Calculated properties

| crystal | symmetry | method | remark | magnetic moment [μB/atom] |
|---|---|---|---|---|
| tetragonal ZnLa$_{3}$Ba$_{2}$S$_{4}$ | I4/mmm | r²SCAN | the magnetic order is undecided | 0.10 |
| cubic In$_{3}$ZnP$_{4}$ | P-43m | r2SCAN+rVV10 | - | 0.00 |
| orthorhombic CdPd$_{3}$Zr$_{3}$As$_{2}$ | Imm2 | r2SCAN+rVV10 | - | 0.00 |
| monoclinic TeSe$_{2}$O$_{6}$ | P2$_{1}$/c | HSE | - | 0.00 |
| rhombohedral W$_{9}$C$_{4}$ | R32 | r²SCAN | - | 0.00 |
| CaGe4 | P-3m1 | r²SCAN | - | 0.00 |
| orthorhombic ScLaS$_{3}$ | Pnma | HSE | - | 0.00 |
| tetragonal SnMo$_{2}$Ti | P4/nmm | r²SCAN | - | 0.00 |
| CoRu3 | P-6m2 | r²SCAN | - | 0.41 |
| monoclinic ordered CuGaGe$_{0.5}$Si$_{0.5}$S$_{4}$ | C2 | HSE | - | 0.00 |
| ThSnO4 | P2/c | HSE06+D3 | - | 0.00 |
| Cu3Sb | P63/mmc | r²SCAN | - | 0.00 |
| trigonal NiCu$_{3}$Te$_{8}$ | P-3m1 | r2SCAN+rVV10 | - | 0.00 |
| tetragonal CrTaO$_{4}$ (chromium tantalate) | I4$_{1}$md | HSE | the magnetic order is undecided | 0.00 |
| Cs3La6Sb3TeS5 | P31m | r2SCAN+rVV10 | - | 0.00 |
| monoclinic Ge$_{3}$Te$_{2}$O$_{12}$ | P2$_{1}$/c | HSEsol | - | 0.00 |
| orthorhombic Al$_{3}$Ga$_{2}$ZnIr$_{6}$ | Immm | r²SCAN | - | 0.00 |
| trigonal Al$_{2}$Be$_{2}$MgN$_{4}$ | P-3m1 | r²SCAN | - | 0.00 |
| trigonal GaCo$_{11}$ | P-3m1 | r²SCAN | - | 1.59 |
| hexagonal ordered Sn$_{0.125}$Ge$_{0.875}$ | P6$_{3}$mc | r²SCAN | - | 0.00 |
| monoclinic PtNaAsSeS | P2$_{1}$ | rev-vdW-DF2 | - | 0.00 |
| BaAl2Se4 | Cccm | r2SCAN+rVV10 | - | 0.00 |
| triclinic V$_{5}$Pa$_{3}$ThSi$_{3}$O$_{28}$ | P1 | r²SCAN | - | 0.00 |
| K2AsP2 | Fmmm | r2SCAN+rVV10 | - | 0.00 |